Simulation summary

According to GGA-PBE, PtNi$_3$SiGe$_3$ (Pm, No. 6) ([100]–[010] shear strain: +4.5%) has a density of states N(E) averaged over approximately E$_F$ ± 0.2 eV of 0.355 states/eV per atom, an E(ε) − E(0) of 8.363 meV per atom and a τ$_{shear}$ of 4.192 GPa.